Computed values

1. Ti₄Ni₂P₃ [Amm2]: DFT (r2SCAN) interband ε2 (3 eV) 14, interband ε2 (5 eV) 9.7
2. Zr3Ti2Zn3 [Immm]: DFT (r2SCAN) (remark: metallic, and in good metals electrons carry most of the heat) bulk over shear modulus 2.47, longitudinal sound speed 5.15 km/s, transverse sound speed 2.64 km/s, mean sound speed 2.95 km/s, Debye temperature 334 K, minimum lattice thermal conductivity 0.84 W/(m K)
3. CuV2Te2O10 [P-1]: r2SCAN+U net moment 0.00 μB/atom
4. MoPd₆Zn [P4/mmm]: DFT (r2SCAN) (remark: metallic, and in good metals electrons carry most of the heat) bulk over shear modulus 2.34, longitudinal sound speed 5.17 km/s, transverse sound speed 2.70 km/s, mean sound speed 3.02 km/s, Debye temperature 367 K, minimum lattice thermal conductivity 0.98 W/(m K)
5. Na4Y3US8 [R-3m]: r2SCAN shifted to the HSE06 gap refractive index at 589 nm (across c) 1.93, refractive index at 589 nm (along c) 2.12
6. Pd4Au4In [I4/mmm]: DFT (r2SCAN) electrons per atom (filled shells, In 5p) 2.0, band centre from the Fermi level (filled shells, In 5p) -4.07 eV
7. CuGe₃Se₄ [Pmn2₁]: DFT (r2SCAN) band centre from the Fermi level (filled shells, Se 4p) -3.52 eV
8. La₃CrSe₆ [Pnnm]: r2SCAN+rVV10 hole mass (along b) 0.26 m_e, hole mass (along c) 0.52 m_e, hole mass (along a) 1.3 m_e
9. SmCuPb [P6₃mc]: DFT (r2SCAN) states at the Fermi level 0.13 per eV per atom
10. C3H4KN3OS3 [P-1]: r2SCAN+rVV10 shear modulus 8.1 GPa, Young's modulus 21.1 GPa, Poisson ratio 0.31, density 1.91 g/cm³, hydrostatic bulk modulus 16.6 GPa, universal anisotropy index 4.1
11. TbIr2Ge2 [P4/nmm]: DFT (r2SCAN) mean Bader charge (Tb) 1.74 e, mean Bader charge (Ir) -1.19 e, mean Bader charge (Ge) 0.32 e
12. CaPdZn2 [Cmcm]: DFT (r2SCAN) plasma frequency 5.09 eV, rms Fermi velocity 6.26 ×10⁵ m/s, resistivity times mean free path 13.2 ×10⁻¹⁶ Ω m², lowest plasma frequency 3.84 eV, highest plasma frequency 6.07 eV, resistivity times mean free path along best axis 10.1 ×10⁻¹⁶ Ω m²
13. Zr₂CuAuGa₂ [P3m1]: DFT (r2SCAN) elastic constant (C11) 244 GPa, elastic constant (C12) 109 GPa, elastic constant (C13) 81.4 GPa, elastic constant (C33) 191 GPa, elastic constant (C44) 88.9 GPa, elastic constant (C14) 9.4 GPa
14. Zr₂TcPd [Fm3̄m]: DFT (r2SCAN) interband ε2 (0.5 eV) 34, interband ε2 (0.75 eV) 31, interband ε2 (1 eV) 39, interband ε2 (1.25 eV) 44, interband ε2 (1.5 eV) 30, interband ε2 (2 eV) 22
15. Hf₂GeSb₃ [P4̄m2]: DFT (r2SCAN) interband ε2 (3 eV) 19, interband ε2 (5 eV) 14
16. Cs₂TeS₄ [C2/m]: r2SCAN+rVV10 mean Bader charge (Cs) 0.81 e, mean Bader charge (Te) 0.50 e, mean Bader charge (S) -0.53 e
17. KPbGaTe₃ [Cmcm]: r2SCAN+rVV10 field gradient Vzz (Ga) -6.60 ×10²¹ V/m², field gradient's asymmetry (Ga) 0.50, quadrupole coupling size (Ga) 27.3 MHz, highest NQR line (Ga) 14.2 MHz
18. cubic sodium metatantalate [Pm3̄m]: DFT (r2SCAN) electrons per atom (filled shells, Ta 5d) 2.3, band centre from the valence band top (filled shells, Ta 5d) -3.91 eV, electrons per atom (filled shells, O 2p) 5.0, band centre from the valence band top (filled shells, O 2p) -2.44 eV
19. ordered CaSe₀.₅S₀.₅ [P4/mmm]: DFT (r2SCAN) volume 24.6 Å³/atom
20. RbTl₂RuF₆ [Pmmn]: DFT (r2SCAN) sizes of spin moments (with spin-orbit coupling, Ru) 0.64 μB
21. AgBiPtS₃ [P2₁2₁2₁]: DFT (r2SCAN) energy above hull 12 meV/atom, cohesive energy 3.67 eV/atom, density 7.68 g/cm³, formation energy with spin-orbit coupling -0.333 eV/atom
22. GaAl3N4 [P-43m]: DFT (r2SCAN) hydrostatic bulk modulus 207 GPa
23. La₆Mg₅Ag [Cmmm]: DFT (r2SCAN) mean Bader basin volume (La) 31.7 Å³, mean Bader basin volume (Mg) 29.0 Å³, mean Bader basin volume (Ag) 35.1 Å³
24. ZrPd₆Al [P4/mmm]: DFT (r2SCAN) unscreened plasma energy of free electrons 3.57 eV, least unscreened plasma energy over polarisations 3.21 eV, sunlight absorbed by an opaque piece 42 %, daylight through a 10 nm film 12 %, width of hyperbolic range 0.00 eV, mean interband ε2 from 800 to 2500 nm 24